CaSc2VO6 (space group P1)
functional: r²SCAN+U
c_V(298 K): 0.690 J/g·K

Ca6GeO8 (space group Fm-3m, no. 225)
functional: r2SCAN
c_V(298 K): 0.687 J/g·K

YAgTe2 (space group P3m1)
functional: r²SCAN+rVV10
c_V(298 K): 0.216 J/g·K

Cu(IO3)2·2H2O (space group P21/c)
functional: r²SCAN+rVV10
c_V(298 K): 0.515 J/g·K

La3MoO6 (space group R-3, no. 148)
functional: r²SCAN+U
c_V(298 K): 0.346 J/g·K

lithium orthotantalate (space group P2/c, no. 13)
functional: r2SCAN
c_V(298 K): 0.564 J/g·K

La2CrO6 (space group C2/c, no. 15)
functional: r2SCAN
c_V(298 K): 0.410 J/g·K

LiCrBr4 (space group P2/m, no. 10)
functional: r²SCAN+U+rVV10
c_V(298 K): 0.372 J/g·K

CdGa4As4S (space group R3m, no. 160)
functional: r2SCAN
c_V(298 K): 0.320 J/g·K

Ga3SiCN3 (space group Pm, no. 6)
functional: r2SCAN
c_V(298 K): 0.449 J/g·K

YBiTe3 (space group R3m, no. 160)
functional: r²SCAN+rVV10
c_V(298 K): 0.179 J/g·K

YIn3S6 (space group P21/m)
functional: r2SCAN
c_V(298 K): 0.368 J/g·K

CsCrP2O7 (space group P21/c)
functional: r²SCAN+U
c_V(298 K): 0.503 J/g·K

ZnMo2O4 (space group Fd-3m, no. 227)
functional: r²SCAN+U
c_V(298 K): 0.419 J/g·K

Li4TlF7 (space group F-43m, no. 216)
functional: r2SCAN
c_V(298 K): 0.663 J/g·K

CoV5O12 (space group P1)
functional: r²SCAN+U
c_V(298 K): 0.655 J/g·K

T2-MgAl2C2 (space group P-3m1, no. 164)
functional: r2SCAN
c_V(298 K): 0.847 J/g·K

CdSiAsP (space group Cc, no. 9)
functional: r2SCAN
c_V(298 K): 0.357 J/g·K

rubidium hydrogen sulfate (space group P21/c, no. 14)
functional: r2SCAN
c_V(298 K): 0.583 J/g·K

Rb2In2As2O (space group C2/m, no. 12)
functional: r²SCAN+rVV10
c_V(298 K): 0.292 J/g·K

Cs2AgVS4 (space group Fddd, no. 70)
functional: r²SCAN+rVV10
c_V(298 K): 0.330 J/g·K

Sc2CF2 (space group R-3m, no. 166)
functional: r²SCAN+rVV10
c_V(298 K): 0.713 J/g·K

Mg2Zn3SeS4 (space group I-4m2, no. 119)
functional: r2SCAN
c_V(298 K): 0.497 J/g·K

tantalum oxytribromide (space group C2/m, no. 12)
functional: r²SCAN+rVV10
c_V(298 K): 0.260 J/g·K

Sr3ZnCoO6 (space group C2/c)
functional: r²SCAN+U
c_V(298 K): 0.467 J/g·K

tetrathallium mercury hexaiodide (space group P4/mnc, no. 128)
functional: r²SCAN+rVV10
c_V(298 K): 0.153 J/g·K

Ba3Si2B6O16 (space group P-1)
functional: r2SCAN
c_V(298 K): 0.497 J/g·K

cinnabar-type mercury selenide (space group P3221, no. 154)
functional: r²SCAN+rVV10
c_V(298 K): 0.173 J/g·K

CuMn2(PO4)2 (space group P-1)
functional: r²SCAN+U
c_V(298 K): 0.606 J/g·K

LaAu2O4 (space group C2/c)
functional: r2SCAN
c_V(298 K): 0.243 J/g·K

Na2Al2TeS3 (space group C2, no. 5)
functional: r²SCAN+rVV10
c_V(298 K): 0.549 J/g·K

Ca3Se2S (space group P-3m1, no. 164)
functional: r²SCAN+rVV10
c_V(298 K): 0.454 J/g·K